Computed values

CSiO4 (P63) / PBEsol / mass per unit volume 2.482 g/cm³ / mean nearest-neighbour (NN) spacing 1.414 angstrom / lattice constant a 4.502 angstrom / lattice constant c 7.934 angstrom / C-site bond length averaged over the 4 nearest neighbours 1.380 angstrom